DFT results

## ordered In₀.₅Ga₀.₅As, Ga recoil, CuAu-ordered zinc-blende lattice, recoiling atom coordinated by 4 As, 144-atom supercell at 0 K, launched along [0.32 -1 -0.62] (23° from the nearest bonded neighbour), 1.0 Å impact parameter on the As atom 2.3 Å ahead, one trajectory, recoil energy 24.8 eV
r2SCAN molecular dynamics results
Ga–In distance of closest approach in the simulation cell: 2.09 angstrom
minimum In–In distance reached in the cell: 2.33 angstrom

## tetragonal (P42/nmc) Hf₀.₅Zr₀.₅O₂ with Se on 1.56% of the anion sites, cell and ions relaxed to zero stress, single Hf₁₆Zr₁₆O₆₃Se SQS cell
GGA-PBEsol results
remark: not checked against measurements; the tetragonal cell is distorted, and is tetragonal only on average
calculated energy gap (counting any defect levels): 3.21 eV

## an α-In2Se3-type monolayer of AlInS3 (S-Al-S-In-S from the bottom), the polar form is the one with its fourfold metal below, in a form that is polar, but stacked as AbBaC, on its own relaxed lattice
r²SCAN results
remark: not checked against measurements
ΔE_tot w.r.t. the polar polymorph: -5.21 meV per 5-atom cell

## ferroelectric orthorhombic hafnium(IV) oxide, Al_{Hf}-Ta_{Hf} associate, charge -1, spin 1/2, about C1 symmetry, nucleus: Al with 6 O at 1.89 to 2.10 Å, part of the defect, 3.73 Å from the atom with the most spin
r2SCAN on HSE06 geometries results
remark: the electron may be partly the host's own; the isotropic part lacks core polarization
²⁷Al Fermi contact coupling A_iso: 0.36 MHz
²⁷Al dipolar hyperfine coupling b (A∥ = a_iso + 2b): 0.37 MHz

## 3C-SiC(001) 2×1 covered by H, neutral O atom on C's site, 1.52 nm² surface cell
HSE06-D3(BJ)//r2SCAN+rVV10 results
remark: r2SCAN+rVV10 missed its lab check; includes a rearrangement of the surface
segregation energy from layer 8 to layer 2, negative if favorable: -0.85 eV
segregation energy from the eighth atomic layer to the fourth atomic layer (between the dimer rows) (negative if favourable): 0.13 eV
segregation energy from the eighth atomic layer to the fourth atomic layer (under a dimer row) (negative if favourable): 0.25 eV
ΔE_seg from layer 8 to layer 6 (negative values favour segregation): 0.01 eV

## vapor-phase ligand metathesis of NbBr₅ with SiCl₄ giving NbBr₄Cl and SiBrCl₃
ωB97X-D3(BJ) results
entropy change from separated reactants to the transition state on the singlet potential energy surface at 298 K and 1 bar: -177.1 J/(mol K)
ZPE contribution to ΔH‡ relative to the separated reactants on the singlet surface: 1.6 kJ/mol

## polar o-phase (Pca21) ZrO₂ (010) film with 6 layers of metal ions and vacuum on both sides, polar axis ∥ c, double-sided HCl adsorption at 1 per 27 Å² per face
HSE06 on r2SCAN+rVV10 geometries results
remark: not checked against measurements; the bare film is only metastable; sensitive to the arrangement of H
ionisation energy minus that of the adsorbate-free film (taken from the bulk valence band edge, mean of both sides): 0.64 eV

## A-type lanthanum sesquioxide, Zr_{La}-V_{O} associate, charge -2, spin 3/2, on the O site with 4 La at a mean 2.39 Å, about C3v symmetry, nucleus: La with 7 O at 2.36 to 2.79 Å, 3.7 Å from the atom with the most spin
HSE results
atomic spin population (Voronoi partitioning): 0.148 electrons
s contribution to the site's PAW-sphere spin magnetisation: 0.004 electrons
PAW-sphere p spin population of the atom: 0.009 electrons
d-projected spin magnetization within the atom's PAW sphere: 0.038 electrons
f-electron spin density integrated over the atomic PAW sphere: 0.018 electrons

## beta-Ga2O3 in C2/m, Zn on Ga's site next to interstitial Li, charge +1, spin 1/2, on the Ga site with 4 O at a mean 1.84 Å, about C1 symmetry, nucleus: Ga with 4 O at 1.82 to 1.88 Å, 3.12 Å from the atom with the most spin
PBEsol on HSE06 geometries results
⁶⁹Ga quadrupolar coupling constant CQ: 21.1 MHz
atomic spin population (Voronoi partitioning): -0.002 electrons

## amorphous oxide of Ga and Zn in the atomic ratio 2:1, O atom (bonded to 3 Ga; 2.76 Å from the defect) at an O vacancy (charge +2; the missing O was bonded to 3 Ga and 1 Zn; nearest metals Ga at 2.4 Å, Ga at 2.4 Å, Ga at 2.5 Å, Zn at 2.7 Å and Zn at 3.0 Å)
HSE06 on r2SCAN geometries results
remark: such values missed their lab check; a learned potential made the glass; includes a lasting rearrangement of the glass
¹⁷O C_Q: 5.23 MHz

## AlH2(dmap) adsorbed on Al/Cu-terminated η2-CuAl(001) (axes b < c < a), dmap: 1-dimethylamino-2-propoxide
r2SCAN+rVV10//rev-vdW-DF2 results
remark: the same calculation in rev-vdW-DF2 missed its lab check
surface binding energy of the adsorbate, Eb (negative if bound): -3.02 eV
E_form (ref. Al(s), CH₄(g), H₂O(g), NH₃(g), H₂(g)): 1.27 eV

## α-cristobalite SiO₂(101) slab bearing 4.9 single silanols (≡Si-OH) per square nanometer of surface, band of the Si-O stretch of OH bonded to Hf and Si (one mode per cell) at the reacting site after the step O-HfCl3* + H2O2 → O-HfCl2(OOH)* + HCl (earlier: HfCl4 binds at O-H and loses Cl as HCl), cell area 1.6 nm²
r2SCAN+rVV10 results
remark: not checked against measurements; the product may have lower forms; less sure, as it couples to atoms that were held
integrated IR absorption intensity per cell, polarised along the surface normal: 34 km/mol

## an O vacancy with added H and F near the interface of amorphous HfO2 on amorphous SiO2, 1.2 Å into the amorphous HfO2 from interface 1
r²SCAN results
remark: one site in one model; a nearby site is lower; a lower state of another sort isn't counted; a lower structure may be missing; not checked against measurements
ΔEb (positive if bound) vs. free H and F atoms, charge +2 in both initial and final states: 8.37 eV
Eb (>0 bound, free-atom H and F reference) with EF at the valence band edge of a-HfO₂: 8.37 eV
E_bind (positive = bound) referenced to single H and F atoms in vacuum, EF = (E_VBM + E_CBM)/2 of a-HfO₂: 8.37 eV

## wurtzite gallium mononitride, Al_{Ga}-Zn_{Ga} associate, defect charge of -1
r²SCAN results
remark: such values missed their lab check, which had only other elements
initial-state Ga 2p core-level shift (CLS) in binding energy vs. pristine bulk, mean over 4 atoms 2.7 Å from the defect centre: -0.47 eV
initial-state Ga 2p core-level binding energy shift relative to the pristine crystal for an atom 3.5 Å from the defect center: -0.27 eV
initial-state Ga 2p core-level binding energy shift relative to the pristine crystal for an atom 3.6 Å from the defect center: -0.47 eV
initial-state Ga 2p core-level binding energy shift relative to the pristine crystal for an atom 4.2 Å from the defect center: -0.25 eV

## oxygen at the Σ17 (530) symmetric grain boundary with tilt axis [001] in body-centred cubic tungsten, interstitially segregated, 3.42 solute atoms per square nanometre
LAK + Landauer transport results
remark: the same calculation in r2SCAN missed its lab check on pure metals' clean boundaries; the solute changed the boundary's structure; the functionals differ widely on the added resistance; may not be converged
impurity-induced excess boundary resistance (resistance × area): -0.25 fΩ m²
areal resistance: 1.52 fΩ m²
mean electron reflectivity: 52.8 %
G/A (Landauer): 0.3462 ×10¹⁵ S/m²

## amorphous In-Ga-Zn oxide (In:Ga:Zn = 1:4:1), O atom (bonded to 3 Ga and 1 Zn; to 3 Ga without the defect; 3.30 Å from the defect) at interstitial H (charge +1; as a hydroxyl; nearest metals Ga at 2.4 Å, Zn at 2.5 Å, Ga at 3.1 Å, Ga at 3.2 Å and Ga at 3.3 Å)
r²SCAN results
remark: not checked against measurements; a learned potential made the glass; includes a lasting rearrangement of the glass; without the cell's charged background, about 0.2 eV higher per unit of positive charge; with the core hole its sign may differ
initial-state chemical shift of the O 1s binding energy from its mean in the defect-free film: 0.26 eV
initial-state ΔBE(O 1s) vs. the same atom without the defect: 0.06 eV

## copper in Fm3̄m, complex of two cobalt atoms replacing two copper atoms, supercell size: 108 sites
r²SCAN results
remark: not checked against measurements; a lower filling of the d orbitals may be missing; only an order of magnitude, with no vibrational entropy
common logarithm of the equilibrium pair formation constant at 100 °C (pairs over the product of unbound solutes, each normalised per host atom, at infinite dilution): 1.3
common logarithm of the equilibrium pair formation constant at 400 °C (pairs over the product of unbound solutes, each normalised per host atom, at infinite dilution): 1.1

## cyclo[CH(CH3)CH2CH2CH2CH2] adsorbed on Al-terminated D023-ZrAl3(110)
r2SCAN+rVV10//rev-vdW-DF2 results
remark: the same calculation in rev-vdW-DF2 missed its lab check
surface binding energy of the adsorbate, Eb (negative if bound): -0.46 eV
formation energy with CH₄(g) and H₂(g) as reference states: 4.09 eV

## Ru substituting for Si at the coincidence interface of tetragonal MoSi2(110) with Si-terminated 3C-SiC(111), substituting on the most compressed Si site, one solute atom per 0.71 nm², matched at 4:9 surface cells, rotated by 0.1°, SiC strained by -2% and -2.3%
r²SCAN results
remark: not checked against measurements; an idealized interface, with no sites tried inside the SiC; may not be fully relaxed
impurity segregation energy with respect to a substitutional lattice site in bulk MoSi₂ (negative if bound): -0.48 eV

## near-interface V_O–N defect in the a-SiO₂/β-Ga₂O₃(2̄01) stack, 1.0 Å inside β-phase Ga₂O₃ from interface #1
HISS results
remark: one site in one model; a metastable level in HSE06; includes a wider rearrangement of the stack; the same calculation in HSE06 missed its lab check
Fermi-level position of the +2/+1 charge-state crossover above the β-Ga₂O₃ VBM: 2.39 eV
Fermi-level position of the +1/0 charge-state crossover above the β-Ga₂O₃ VBM: 2.09 eV

## the gas-phase ion-pair formation e⁻ + Se(tBu)2 → Se(tBu)⁻ + tBu⁺ + e⁻
PBE0-D3(BJ)//ωB97X-D3(BJ) results
remark: not checked against measurements
thermodynamic energy threshold E_thr at 0 K: 7.17 eV

## hexagonal boron nitride, B_{N}, total magnetic moment 0 μB for q = 0 and 1 μB for q = -1
DD-r2SCAN results
generalized coordinate change ΔQ, charge states 0/-1: 1.17 amu^½ Å
maximum atomic displacement between charge states 0 and -1: 0.21 angstrom

## reaction SiH₂Cl₂* → SiH₂Cl* + Cl* on Ni-terminated δ-Ni₂Si(100) (b < a < c) with 22.9 Ni per nm² preadsorbed, surface cell area 1.05 nm²
r2SCAN+rVV10//rev-vdW-DF2 results
remark: not checked against measurements; may include the slab's own magnetism; an adsorbed state may be short-lived; it may split as it lands
reaction energy with each species adsorbed separately: -2.38 eV

## layered hexagonal (held flat) AlN with Ga on 12.5% of the cation sites and Lu on 12.5% of the cation sites, stress-free, one quasi-random Al36Ga6Lu6N48 cell
r2SCAN+rVV10 results
effective coordination number around Al: 4.5
average bond length lav of Al: 1.957 angstrom
effective coordination number around Lu: 4.8
average bond length lav of Lu: 2.166 angstrom
effective coordination number around Ga: 4.6
average bond length lav of Ga: 2.017 angstrom